Formula	Space group	Case	Functional	Result
Ag(1 1 1) slab	-	7.0 Å film	SCC-DFTB (tight binding)	density of states within about 0.2 eV of the Fermi level 0.373 states/eV per atom
L12 HfRh$_{3}$	-	neutral Hf monovacancy, 32-atom cell, Rh-rich	PET-MAD-S 1.6 (machine-learned potential)	formation energy 2.82 eV
HfPt2Se5Te	Cm	(010) surface, 7.5 Å film	PBEsol	electron affinity 5.21 eV
ordered InTe$_{0.5}$S$_{0.5}$(1 1 0) slab	Pmn2$_{1}$	7.8 Å film	PBEsol	ionization energy 5.44 eV